* Na2BrCl (R-3m): EOM-CCSD mean energy of the F centre's absorption band by EOM-CCSD 3.06 eV, photon energy of the lowest part of the F centre's band by EOM-CCSD 2.84 eV, splitting of the F centre's band by EOM-CCSD 0.32 eV